DFT results

r2SCAN meta-GGA run on Mg2NbN3 [C2/m] finished: magnetic moment = 0.00 μB/atom
DFT (PBEsol) run on Y-Pd-Pt-In compound Y₃Pd₂Pt₄In₃ [P-3m1, No. 164] finished: formation energy = -0.89 eV/atom
PBEsol with the coupling to phonons run on Mg-Ga compound MgGa₂ [Cmcm, No. 63] finished: Sommerfeld coefficient γ = 5.11 mJ/(mol K²)
HSE06 hybrid DFT run on K₄PdH₄Te [P4/mmm, No. 123] finished: theoretical band gap = 2.42 eV
r²SCAN+rVV10 run on beryllium aluminum fluoride (Be₂AlF₇) [R-3, No. 148] finished: volume = 12.2 Å³/atom
r²SCAN+rVV10 run on Hg3In2Se5I2 [P1] finished: hole mass in the heaviest direction = 1.64 mₑ, holes' distance to the next band at their edge = 0.06 eV, electrons' least distance to the next band, among the states near their edge = 1.96 eV, holes' least distance to the next band, among the states near their edge = 0.00 eV, distance from the electrons' edge to the other spin's = 0.00 eV, distance from the holes' edge to the other spin's = 0.00 eV
r²SCAN+D4 run on ZrCl3 [R-3c] finished: density = 2.89 g/cm³, energy above competing phases = 18 meV/atom, states at Fermi level = 0.05 per eV per atom [experiment: ZrCl3 (phase not stated): density 3.05 g/cm³]
a learned potential, Reuss's bound at 300 K, on a structure that the potential relaxed and DFT didn't run on Tb2CdTl3 [P3m1] finished: Reuss bulk modulus at 300 K by a learned potential = 61.3 GPa